Calculated properties

Crystal; System; Method; Remark; ²⁵Mg nuclear quadrupole coupling constant [MHz]; Integrated spin magnetization in the atom's Voronoi volume [electrons]
magnesium monoxide (MgO); vacancy on the Mg sublattice complexed with a B-for-Mg substitution, charge 0, spin 1/2, about Cs symmetry, nucleus: Mg with 6 O at 2.00 to 2.23 Å, 2.23 Å from the atom with the most spin; DD-PBE0 on HSE06 geometries; HSE06, which gave the structure, may spread the hole too far; 6.93; 0.010